Simulation summary

MoF6* + Si* → MoF5* + SiF* on Mo(321) (5.4 Si/nm² precoverage) (surface cell area 1.11 nm²) was studied in r2SCAN+rVV10//rev-vdW-DF2 (remark: the same calculation in rev-vdW-DF2 missed its lab check on clean surfaces' barriers; the barrier may be too low, as DFT didn't follow the whole path; DFT didn't follow the whole path), where its activation barrier from reactants adsorbed at infinite separation equals 0.54 eV. Within HSE, an adsorbed Ti atom on free-standing monolayer 2H-WS2 under 2% biaxial compressive strain (remark: the same atoms are lower as another defect; such sites, shapes and spins missed their lab check) is found to have an out-of-plane height of Ti above the monolayer's outer atomic plane in the +1 charge state of 1.72 Å, a Bader charge on Ti (q = +1) of 1.07 e, a μ_spin, net, at charge 0 of 4 Bohr magnetons, a d_NN(Ti–S), q = 0 of 2.52 Å, an out-of-plane height of Ti above the monolayer's outer atomic plane in the 0 charge state of 1.79 Å and a Bader charge on Ti (q = 0) of 0.83 e. Within r2SCAN+rVV10, the reaction La(NH2)* + Cl* + NH3(g) → La(NH2)2* + HCl(g) at a top La atom (originally bonded to 8 Cl) on LaCl3 surface with (10-10) orientation (1.96 nm² surface cell) (remark: not checked against measurements) is found to have a ΔE of ligand uptake of 1.33 eV. N_{O}-V_{O} in wurtzite zinc monoxide (charge +1, Cs symmetry, local vibrational mode: the 2nd highest of 3 found about its light atoms) was studied in r²SCAN (remark: its lab check passed, but had no case like this; may lie within the host's longitudinal optical band), where its harmonic ¹⁴N → ¹⁵N isotope shift for the defect N atom equals -15.2 1/cm. Interstitial Mn at the Lomer edge dislocation in Si (elemental silicon) (Fd-3m) (Burgers vector 1/2⟨110⟩, line along ⟨110⟩, glide plane (001), core structure: 5/7 ring, one defect per 15.4 Å of line) was studied in HSE06 on r2SCAN geometries (remark: not checked against measurements; the crystal between the cell's cores is strongly sheared), where its ground-state charge of the core-segregated defect with E_F at the middle of the band gap equals 0.00 e, its lowest-formation-energy charge state in the bulk crystal, E_F at midgap equals 1 e, its +1/0 charge-state transition energy at the dislocation core, referenced to the bulk valence band edge equals 0.52 eV, its ε(+2/+1) − E_VBM in the bulk equals 0.40 eV and its ε(+1/0) − E_VBM in the bulk equals 0.99 eV. Zr substituted at the W position in non-crystalline WSi2 (averaged over sites) was studied in PBEsol on r2SCAN geometries (remark: not checked against measurements; a learned potential made the glass), where its E_f of the substitutional defect relative to bulk Zr and bulk W equals -0.49 eV. Zr on Si's site next to a vacancy of O in alpha-quartz SiO2 (P3221) (net spin 1 μB at charge +1 and 0 μB at charge 0) was studied in DD-r2SCAN (remark: one charge is never the lowest (negative U)), where its donor level (+/0) above E_v equals 4.45 eV and its donor level (+/0) below E_c equals 6.13 eV. Within r²SCAN, Si_{In}-Ti_{In} in bixbyite indium sesquioxide (charge +2, C1 symmetry, local vibrational mode: the 4th highest of 5 found about its light atoms, mostly of atoms other than the defect's Si) is found to have a squared amplitude of the normalised mass-weighted eigenvector on one O atom at a distance of 1.70 Å from the defect Si of 0.27, a normalized kinetic energy distribution (KED) weight of the O atom contributing most to the mode out of 3 nearby of 0.18, a proportion of the vibrational mode's kinetic energy carried by an O neighbour 1.69 Å away from the Si of the defect (greater share of 2 such neighbours) of 0.13, a mode kinetic energy fraction on the defect Si of 0.09, a fractional contribution of a nearby oxygen atom to the kinetic energy of the mode (2nd highest of 3 such contributions) of 0.08 and a squared amplitude of the normalised mass-weighted eigenvector on one O atom at a distance of 1.68 Å from the defect Si of 0.05. Within r²SCAN, a free-standing 2 nm thick (101) film of Al3Zr (I4/mmm) (D023 structure, 41 atomic layers, both faces Al-terminated and cut 0.49 Å above the next Al layer, 300 K, current along [010], by projection on atomic spheres) is found to have a G_layer/G_total (ballistic, layer 1 from the top, Al) of 2.3 %, a G_layer/G_total (ballistic, layer 2 from the top, Al) of 1.9 %, a G_layer/G_total (ballistic, layer 3 from the top, Al) of 1.2 %, a G_layer/G_total (ballistic, layer 4 from the top, Zr) of 9.3 %, a G_layer/G_total (ballistic, layer 5 from the top, Al) of 0.9 % and a G_layer/G_total (ballistic, layer 6 from the top, Zr) of 8.0 %. Sr_{Hf}-W_{Hf} in HfZrO4 (hafnium zirconate) (Pc) (polar o-phase, (001) planes stacked Hf/Zr/Hf/Zr, q = +1, spin state S = 1/2, local symmetry ~C1) was studied in HSE (remark: this charge is never the stable one), where its sum of Hf atomic spin populations equals -0.02 electrons, its sum of O atomic spin populations equals 1.00 electrons, its sum of Sr atomic spin populations equals 0.02 electrons, its sum of W atomic spin populations equals 0.00 electrons and its sum of Zr atomic spin populations equals -0.01 electrons. Al(iPr-amd)I2 adsorbed on Al/Cu-terminated θ-CuAl2(101) (iPr-amd: N,N'-diisopropylacetamidinate) was studied in rev-vdW-DF2 (remark: some starts fell apart, so it may be short-lived), where its longest carbon-nitrogen bond length in the adsorbate equals 1.49 Å and its longest aluminum-iodine bond length in the adsorbate equals 2.73 Å. A Zn atom (bonded to 4 O; 3.25 Å from the defect) at an O vacancy holding one H (charge +1; as H on metal; the missing O was bonded to 1 Ga and 2 Zn; nearest metals Ga at 1.8 Å, Zn at 1.9 Å, Zn at 2.4 Å, Zn at 3.3 Å and Zn at 3.6 Å) in amorphous gallium zinc oxide with an atomic Ga:Zn ratio of 1:5 was studied in HSE06 on r2SCAN geometries (remark: such values missed their lab check; a learned potential made the glass; the sign means little, as η is near 1), where its zinc-67 quadrupolar coupling C_Q equals -27.0 MHz. The Si_{i} defect in α-quartz germanium oxide (P3121) was studied in HSE (remark: a lower state may be missing; a charge may not be stable; the guest may have taken a host atom's site; this method missed its lab check on levels), where its zero-phonon transition energy for electron capture by the q = +3 defect equals 4.19 eV, its Franck-Condon shift d_FC for capture of an electron by a center of charge +3 equals 1.40 eV, its mean phonon energy ħω for electron capture at q = +3 equals 58 meV, its lower bound on the Huang–Rhys factor S for electron capture in charge state +3 equals 24.1, its classical nonradiative multiphonon (NMP) barrier for electron capture in charge state +3 equals 1.39 eV and its vertical emission energy for radiative electron capture by the +3 state equals 2.79 eV. the dissociation of adsorbed SiHCl3 into adsorbed SiCl3 and adsorbed H on the Si-terminated (011) surface of IrSi (b < a < c setting) precovered with 19.1 Ir per nm² (surface cell area 1.57 nm²) was studied in rev-vdW-DF2 (remark: this method missed its lab check on clean surfaces' barriers; it binds differently on the clean surface; further bonds break past the saddle), where its E_TS(covered) − E_TS(clean), both relative to the gas phase equals 0.03 eV. Mn_{Ga}-S_{N} in hexagonal gallium mononitride (charge 0, spin 5/2, about Cs symmetry, nucleus: N with 3 Ga at 1.91 Å and 1 Mn at 2.03 Å, 2.03 Å from the atom with the most spin) was studied in r2SCAN on HSE06 geometries (remark: in a test radical the isotropic part was over 25% off the all-electron value), where its ¹⁴N isotropic hyperfine coupling constant equals 1.51 MHz and its nitrogen-14 anisotropic hyperfine parameter (A∥ − a)/2 equals 0.27 MHz. The band of the torsion of OH bonded to Al (one mode per cell) at the reacting site after the step O-H* + SiMe3(NMe2) → O-SiMe3* + HNMe2 on saturated AlN(10-10) with one Al–OH bond per topmost Al and one N–H bond per topmost N (cell area 0.9 nm²) was studied in GGA-PBEsol (remark: not checked against measurements; the product may have lower forms; less sure, as it couples to atoms that were held), where its surface-normal component of the infrared intensity per cell equals 6.3 km/mol. Within r2SCAN + T-matrix and Boltzmann transport, Fe on Ga's site in alpha-Ga2O3 (R-3c) (charge +2, 3 unpaired electrons, no free-carrier scattering, 1e20 defects/cm³) (remark: this method missed its lab check on dopants that give free carriers; leaves out scattering by the defect's spin or reorientation) is found to have a ⟨τ_ph-def⁻¹⟩ at 1.5 THz (mass difference only) of 0.0096 ns⁻¹, a ⟨τ_ph-def⁻¹⟩ at 2 THz (mass difference only) of 0.033 ns⁻¹, a ⟨τ_ph-def⁻¹⟩ at 3 THz (mass difference only) of 0.22 ns⁻¹, a ⟨τ_ph-def⁻¹⟩ at 4 THz (mass difference only) of 1.4 ns⁻¹, a ⟨τ_ph-def⁻¹⟩ at 6 THz (mass difference only) of 4.2 ns⁻¹ and a ⟨τ_ph-def⁻¹⟩ at 8 THz (mass difference only) of 6.2 ns⁻¹. An O atom (bonded to 4 Zn; 3.15 Å from the defect) at an O vacancy with one H 2.7 Å away (charge -1; as H on metal; the missing O was bonded to 1 In, 1 Ga and 1 Zn; the metals nearest to the vacant site are Ga at 1.6 Å, Zn at 1.7 Å, In at 2.3 Å, Zn at 3.2 Å and Zn at 3.7 Å) in amorphous multicomponent oxide with In, Ga and Zn cations in a mole ratio of 5:1:6 was studied in LAK on r2SCAN geometries (remark: such values missed their lab check; a learned potential made the glass; it may ionize in a larger cell; metals trap two of the electrons, and in HSE06 such forms are almost never as stable as charge +1), where its nuclear quadrupole coupling constant C_Q of ¹⁷O equals -2.61 MHz. Within ωB97M-V//ωB97X-D3(BJ), the gas-phase dissociative ionization e⁻ + MnCp(CO)2(NCMe) → Mn(CO)2(NCMe)⁺ (rearranged) + Cp + 2 e⁻ (NCMe: acetonitrile) (remark: not checked against measurements; the double hybrid and the other functionals disagree) is found to have an E_th (thermochemical, 0 K) of 9.02 eV. Within ωB97M-V//ωB97X-D3(BJ), gaseous Hf(NMe2)3(NSi2H6) (name: tris(dimethylamido)(disilylamido)hafnium) (remark: the ion is at best metastable) is found to have a contribution of hafnium 5d atomic orbitals to the molecular orbital holding the excess electron in the relaxed anion of 66 %, a contribution of hafnium 6s atomic orbitals to the molecular orbital holding the excess electron in the relaxed anion of 19 % and a r_rms of the extra electron's orbital in the relaxed anion of 2.0 Å. Within RPBE//rev-vdW-DF2, the reaction ZrI4(g) + 8 SiH3Cl(g) → ZrSi2(s) + 4 SiCl2(g) + 2 SiI2(g) + 12 H2(g) (remark: this method missed its lab check, putting depositions too far uphill) is found to have an electronic reaction energy ΔE_r of 8.24 eV, a Gibbs reaction energy at 200 °C, all gases at 1 bar each of 2.38 eV, a Gibbs reaction energy at 300 °C, all gases at 1 bar each of 1.30 eV and a Gibbs reaction energy at 400 °C, all gases at 1 bar each of 0.20 eV. the reactant complex of the gas-phase ligand exchange MoCl5 + In(CH3)3 → Mo(CH3)Cl4 + In(CH3)2Cl (doublet) was studied in PW6B95-D3(BJ)//ωB97X-D3(BJ) (remark: not checked against measurements), where its enthalpy relative to the separated reactants at 298 K equals -30.6 kJ/mol. Within DD-PBE0 on r2SCAN geometries, an extra Au atom in organosilicate glass (SiCOH) with one methyl group to each Si (q = -1, midgap Fermi level, mean over the most stable site in each supercell) (remark: not checked against measurements; the glass is a bond-switching model) is found to have an insertion energy relative to an isolated Au atom of 0.98 eV. Within HISS, gallium on the hafnium site near the interface of a-HfO2 on a-In3GaZn2O8 (at a depth of 1.2 Å in amorphous HfO2 from interface 2, 6-fold coordinated by O) (remark: one site in one model; a metastable level in HSE06; involves a charge at which the stack's own anions bond to each other; the same calculation in HSE06 missed its lab check) is found to have a (+1/0) charge transition level above the a-In3GaZn2O8 VBM of 2.75 eV.